{"formula": "Ba2Sc2O5", "sg": "C2/m", "xc": "vdW-DF2", "remark": "doubtful: it includes the strain energy of another functional's geometry", "enthalpy of formation [eV atom⁻¹]": -3.49}
{"formula": "AgBiSiSe4", "sg": "I-4", "xc": "DFT (PBEsol)", "enthalpy of formation [eV atom⁻¹]": -0.25}
{"formula": "Ni4Pt3Co", "sg": "C2/m, No. 12", "xc": "DFT (PBEsol)", "enthalpy of formation [eV atom⁻¹]": -0.03}
{"formula": "NiPdPt4", "sg": "Cmmm, No. 65", "xc": "r2SCAN meta-GGA", "enthalpy of formation [eV atom⁻¹]": -0.02}
{"formula": "AuSrTeF", "sg": "P4/nmm, No. 129", "xc": "PET-MAD-S 1.6+D3(BJ) (machine-learned potential)", "enthalpy of formation [eV atom⁻¹]": -2.05}
{"formula": "Zn5CuO6", "sg": "P3m1, No. 156", "xc": "DFT (PBEsol)", "remark": "doubtful: the cell isn't fully relaxed", "enthalpy of formation [eV atom⁻¹]": -1.28}
{"formula": "C8H5ClN2O6", "sg": "P-1, No. 2", "xc": "HSE06+D3(BJ)", "remark": "doubtful: it includes the strain energy of another functional's geometry", "enthalpy of formation [eV atom⁻¹]": -0.22}
{"formula": "Sn3C2Si3", "sg": "P3m1, No. 156", "xc": "r2SCAN meta-GGA", "enthalpy of formation [eV atom⁻¹]": 0.26}